First-principles data

With DFT (r2SCAN), we obtain for the (11-20) surface of LiCa3OsO6 [R-3c] a specific surface energy of 1.12 J m⁻².
With diffusion Monte Carlo on cohesion (with LDA's fixed nodes, against r2SCAN+rVV10), we obtain for Rb$_{3}$HTe [Pm-3m] a DMC correction to the cohesive energy of -0.07 eV atom⁻¹.
Calculations on Ba2Mg3H10 [C2/m] with r2SCAN+rVV10 yield a B$_{0}$ of 43 GPa.
Calculations on tetragonal PbVO$_{3}$ with G0W0@HSE06 yield a G0W0/HSE06 lowest spin-allowed direct bandgap of 3.70 eV, an exchange splitting of the conduction band minimum from G0W0 on top of HSE06 of 0.00 eV, a QP energy gap E$_{g}$ from HSE06-based G0W0 of 3.42 eV and a splitting between majority- and minority-spin valence band edges in HSE06-based G0W0 of 0.00 eV.
Calculations on CaGa$_{2}$SnN$_{4}$ [I-42m] with DD-r2SCANH with spin-orbit coupling yield a calculated E$_{gap}$ of 2.52 eV.
With DFT (r2SCAN), we obtain for Nb2Mn [I4/mmm] a crystal density of 8.55 g cm⁻³, a formation energy with respect to competing phases of 82 meV atom⁻¹, a crystal binding energy relative to isolated atoms of 5.30 eV atom⁻¹ and a density of states at the Fermi energy of 0.47 per eV per atom.
Calculations on PtAg2 [P-3m1] with OFR2 yield a volume per atom of 16.0 Å3/atom.
With hybrid DFT (HSE06), we obtain for CsBa$_{2}$Ga$_{2}$F$_{11}$ [I4/mmm] a calculated direct band gap of 8.72 eV and a calculated E$_{g}$ (with SOC) of 8.58 eV.
With hybrid DFT (HSE06), we obtain for Mn2SiO4 [Pnma] a magnetic moment of 0.00 μB/atom.
Calculations on Ta4MoC4 [I4/m] with DFT (r2SCAN) yield a ΔE$_{f}$ of -0.62 eV atom⁻¹.
With derived from diffusion Monte Carlo on cohesion (with LDA's fixed nodes) and from the RPA on formation and cohesion (on r2SCAN's orbitals), we obtain for Sr$_{4}$CaCl$_{10}$ [Immm] a RPA underestimate of E$_{coh}$ of 0.17 eV atom⁻¹.
With DFT (r2SCAN), we obtain for Ta$_{2}$AlC MAX phase a crystal density of 11.67 g cm⁻³, a formation energy with respect to competing phases of 5 meV atom⁻¹, a crystal binding energy relative to isolated atoms of 7.37 eV atom⁻¹ and a density of states at the Fermi energy of 0.31 per eV per atom. Experimentally, it has a density of 11.46 g/cm³.
Calculations on Li$_{3}$Sc(BO$_{3}$)$_{2}$ [P2$_{1}$/c] with DFT (r2SCAN) yield a crystal density of 2.65 g cm⁻³, a formation energy with respect to competing phases of -5 meV atom⁻¹ and a crystal binding energy relative to isolated atoms of 5.98 eV atom⁻¹.
Calculations on FeCo$_{3}$ [P-6m2] with DFT (r2SCAN) yield a crystal density of 8.77 g cm⁻³, a formation energy with respect to competing phases of 181 meV atom⁻¹, a crystal binding energy relative to isolated atoms of 4.64 eV atom⁻¹ and a density of states at the Fermi energy of 0.84 per eV per atom.
Calculations on Zr$_{3}$Mn$_{4}$Si$_{4}$ [Immm] with PBEsol+DMFT at 600 K with a fixed double counting, paramagnetic yield a DMFT gap in the paramagnetic phase of 0.0 eV, a ratio of the DMFT effective mass to the band mass of 3.96, a Sommerfeld parameter γ per f.u. in dynamical mean-field theory (DMFT) of 171.2 mJ/(mol K²), a maximum DMFT instantaneous local moment √⟨m_z²⟩ of 2.63 μB and a largest persistent on-site moment along one axis in the paramagnetic DMFT solution of 1.90 μB.
With DFT (r2SCAN), we obtain for the Sc$_{4}$ZnS$_{2}$(130) surface [Cmcm] an electron work function of 3.38 eV.